DFT results

At the DFT-r2SCAN level, Rh2CaSi2 (I4/mmm) shows a mass per unit volume of 6.05 g/cc, a formation energy with respect to competing phases of -113 meV atom⁻¹, a crystal binding energy relative to isolated atoms of 5.50 eV atom⁻¹ and a total DOS at the Fermi energy of 0.28 per eV per atom.
According to DFT-r2SCAN, BaPd3Zn2 (P6/mmm) has an E_f of -0.51 eV atom⁻¹.